DFT results

At the r2SCAN meta-GGA level, MgTiIrGa (space group F-43m) (remark: doubtful) shows a conduction-band effective mass of 1.32 m₀.
According to r2SCAN meta-GGA, monoclinic sodium triniobate (NaNb3O8) (space group C2/c) has a conduction-band effective mass of 1.48 m₀.
According to HISS, Rb3NaLiI5 (space group Imm2) has a conduction-band effective mass of 0.31 m₀.
According to DFT (PBEsol), K2Pt3Se4 (space group Fmmm) has a conduction-band effective mass of 0.53 m₀.
At the MS2 level, tetragonal GaAl2N3 (space group I-4m2) (-3% biaxial strain in (001), no Poisson relaxation) shows a conduction-band effective mass of 0.37 m₀.
At the r2SCAN meta-GGA level, Hg2SiSe2S2 (space group P1) shows a conduction-band effective mass of 0.19 m₀.
According to r2SCAN meta-GGA, tetragonal La4YLiS8 (space group I-4) has a conduction-band effective mass of 0.73 m₀.
At the DFT (PBEsol) level, tetragonal CsAgCdTe2 (space group I-4m2) shows a conduction-band effective mass of 0.14 m₀.
At the GLLB-SC level, GaBNAs (space group P-6m2) shows a conduction-band effective mass of 0.13 m₀.
At the mBEEF level, rhombohedral CdScAsSe (space group R3m) shows a conduction-band effective mass of 0.24 m₀.
At the HSE06 hybrid DFT level, tetragonal YGa2AlN4 (space group I-4) shows a conduction-band effective mass of 0.26 m₀.
According to DFT (PBEsol), orthorhombic NH4At (space group Imm2) has a conduction-band effective mass of 0.28 m₀.
At the N12-SX level, Rb4HIBr2 (space group P2/m) (remark: doubtful) shows a conduction-band effective mass of 1.00 m₀.
According to r2SCAN+D3(BJ), trigonal GaAsSiS (space group P3m1) has a conduction-band effective mass of 0.47 m₀.
According to r2SCAN meta-GGA, rhombohedral ZnHgSn2O6 (space group R3) has a conduction-band effective mass of 0.17 m₀.
At the SCAN level, trigonal MgSnTe2 (space group P3m1) (remark: doubtful) shows a conduction-band effective mass of 0.44 m₀.
According to r2SCAN meta-GGA, rhombohedral Na3Ag3Sb2 (space group R-3m) (remark: doubtful) has a conduction-band effective mass of 0.19 m₀.
At the WC level, Na5LiCl3Br3 (space group P1) shows a conduction-band effective mass of 0.45 m₀.
At the r2SCAN meta-GGA level, tetragonal NaBaAgSnTe4 (space group I-4) shows a conduction-band effective mass of 0.91 m₀.
At the DFT (PBEsol) level, orthorhombic RbAgZnSe2 (space group Cmme) shows a conduction-band effective mass of 0.24 m₀.
At the DFT (PBEsol) level, cubic Au3TlTiS4 (space group P-43m) shows a conduction-band effective mass of 0.37 m₀.
According to DFT (PBEsol), Pb2ZnO3 (space group Immm) has a conduction-band effective mass of 0.19 m₀.
At the mBJ level, NaIn2I3 (space group Immm) shows a conduction-band effective mass of 0.46 m₀.
At the r2SCAN+D3(BJ) level, tetragonal LiBaAlBi2 (space group I-4m2) (remark: doubtful: the gap is so narrow that the bands may be inverted) shows a conduction-band effective mass of 0.04 m₀.
At the r2SCAN meta-GGA level, rhombohedral Ga7P4As2Sb (space group R3m) (remark: doubtful: the gap is so narrow that the bands may be inverted) shows a conduction-band effective mass of 0.19 m₀.
At the r2SCAN meta-GGA level, CaZnBr2 (space group R-3m) shows a conduction-band effective mass of 0.54 m₀.
At the r2SCAN meta-GGA level, rhombohedral CsLaSe2 (space group R-3m) shows a conduction-band effective mass of 0.57 m₀.
According to DFT (PBEsol), rhombohedral SrSc2HfO6 (space group R-3) has a conduction-band effective mass of 1.35 m₀.
According to r2SCAN meta-GGA, tetragonal Sr4MgTe5 (space group I4/mmm) has a conduction-band effective mass of 0.38 m₀.
According to DFT-LDA, tetragonal La2Mn2O3S2 (space group I4/mmm) has a conduction-band effective mass of 0.76 m₀.
According to r2SCAN meta-GGA, trigonal LiNaGeF6 (space group P312) has a conduction-band effective mass of 0.70 m₀.
At the HSE06 hybrid DFT level, rhombohedral RbTlO (space group R3m) shows a conduction-band effective mass of 0.29 m₀.